DFT results

- gaseous Y(OH)(OEt)2, name: diethoxo(hydroxo)yttrium: ωB97M-V//ωB97X-D3(BJ) O 2p weight in the hole orbital created by vertical ionization 73 %, H 1s weight in the hole orbital created by vertical ionization 14 %, C 2p weight in the hole orbital created by vertical ionization 9 %, root-mean-square radius of the orbital emptied on vertical ionisation 1.9 Å
- gaseous WOCl4(thf), name: tetrachlorooxo(tetrahydrofuran)tungsten: ωB97M-V//ωB97X-D3(BJ) (remark: an electronic state is unsure) O 2p weight in the hole orbital created by vertical ionization 59 %, H 1s weight in the hole orbital created by vertical ionization 18 %, C 2p weight in the hole orbital created by vertical ionization 11 %, Cl 3p weight in the hole orbital created by vertical ionization 10 %, root-mean-square radius of the orbital emptied on vertical ionisation 1.8 Å